First-principles data

Formula  Space group  Functional  Result
Al3As2P  Cc, No. 9  DFT (PBEsol)  mean distance from P to its 4 nearest neighbours 2.379 Å; mean distance from As to its 4 nearest neighbours 2.454 Å
Al4AsP2Sb  Pmm2  DFT (PBE)  mean distance from P to its 4 nearest neighbours 2.425 Å
Al6Sb2PAs3  Cm, No. 8  DFT (PBE)  mean distance from P to its 4 nearest neighbours 2.404 Å; mean distance from Sb to its 4 nearest neighbours 2.645 Å
In2GaAl3P2N4  P1  DFT (PBE)  mean distance from P to its 4 nearest neighbours 2.435 Å